First-principles data

BrCs2Hg (space group Cmcm) by PET-MAD-S 1.6 (machine-learned potential) → average volume per atom 51 Å^3/atom
O3ScV(11-20) slab (space group R-3), 10.3-Å-thick slab by r2SCAN → average nearest-neighbor distance 1.958 Å, distance between the top and bottom atomic planes of the slab 9.589 Å, minimum interatomic distance 1.708 Å
Co2HfSi2 (space group I4/mmm), Y substituting for Hf (Y_Hf), 1/5 substitution by HSEsol → near-Fermi-level density of states (DOS, window half-width ≈ 0.4 eV) 0.284 states/eV per atom
B2FeMn2 (space group P4/mbm) by r2SCAN (remark: doubtful) → bulk modulus B 224 GPa
LaSnZn (space group I4/mmm) by PBEsol (remark: doubtful: it relaxed to a cell whose proportions differ from the given one's by over 8%) → near-Fermi-level density of states (DOS, window half-width ≈ 0.4 eV) 0.582 states/eV per atom, Hill shear modulus 33.61 GPa, Hill Young's modulus E_H 85.41 GPa, VRH Poisson's ratio 0.271, aggregate compressional wave velocity V_P 3.892 km/s, aggregate shear-wave velocity V_S 2.183 km/s
Ti4FePd3 (space group P4/mmm), (110) surface, 10.0 Å film by r2SCAN → surface energy σ 1.9 J m-2
F6LiRbSi (space group P312), neutral O at an interstitial site (O_i), supercell size: 27 atoms, reference: pure elements by HSE06 → formation enthalpy 2.7 eV
Cl6InNa3 (space group R3), Mg substituting for Na (Mg_Na) (site 3 of 3), 1/9 substitution by LDA (remark: doubtful: it includes the strain energy of another functional's geometry) → substitution energy 0.6 eV
ordered PtS0.75Se1.25 (space group Pm), 2D slab, 2 layers thick by vdW-DF-cx (remark: doubtful) → electron affinity χ 4.6 eV
Ag2Ca3Pd7 (space group C2/m), neutral missing Pd atom (v_Pd) (7-fold site), 36-atom host supercell by r2SCAN → average outward breathing displacement of the defect's nearest neighbours -0.061 Å, largest host-atom relaxation distance 0.176 Å
Se3Sn(100) slab (space group P2_1/m), 11.2-Å-thick slab by rev-vdW-DF2 → electron affinity χ 4.6 eV
BIn3N4 (space group P-43m), neutral H at an interstitial site (H_i), 64-atom host supercell by HSE06 → computed largest eigenvalue gap in the neighborhood of the Fermi level 0.677 eV, computed energy separation between the highest filled and lowest empty states 0.000 eV